Simulation summary

We ran r²SCAN on a neutral Zn monovacancy in orthorhombic AlZnON in Pmc2₁, No. 26 (Zn-rich conditions) and found that its unrelaxed formation energy is 5.05 eV and its change of net moment is 2 μB.